Computed values

zinc-blende BeS in F-43m, -1% biaxial strain in the (111) plane; r²SCAN; cell volume per atom: 14.2 Å³/atom
Nb2MoPt in Fm-3m; HSE; electronic DOS in a window of about ±0.2 eV centered on the Fermi energy: 1.044 states/eV per atom; mean carrier speed at the Fermi energy: 3.651 10⁵ m/s
BaSrHf3O8 in Cm; MACE-MPA-0 (machine-learned potential); bulk modulus K: 104 GPa
Li2SiSSe2 in Imm2, on the lattice of Li2GeSSe2; HSE; calculated direct gap Eg,dir: 1.354 eV
MgZrZn6 in P4/mmm; HSE; calculated energy band gap: 0.00 eV
MoMgZn2 in P4/mmm; PBEsol+DMFT; largest screened d-shell local moment in the paramagnetic phase: 0.136 μ_B; largest unscreened (instantaneous) d-shell local moment: 1.744 μ_B; mass enhancement factor: 1.094
Zr3TiTa4Si4 in Amm2; GGA-PBEsol (remark: doubtful: it relaxed to a cell whose proportions differ from the given one's by over 8%); cell volume per atom: 17.4 Å³/atom
SnGe3Si6 in Imm2; r²SCAN; cell volume per atom: 22.1 Å³/atom